Computed values

At the LDA level, tetragonal La₂PdZnAs₂O₂ (space group P4̄m2, no. 115) (-0.8% uniaxial strain along [100]) shows a calculated band gap of 0.0 eV. At the HSE level, hexagonal WMo₅C₆ (space group P6̄m2, no. 187) shows a calculated band gap of 0.0 eV. At the r²SCAN level, monoclinic Pb₆SeTe₅ (space group C2/m, no. 12) shows a calculated band gap of 1.0 eV. At the GGA-PBEsol level, rhombohedral B₄P₂AsSb (space group R3m, no. 160) (at 3 GPa) shows a calculated band gap of 0.2 eV.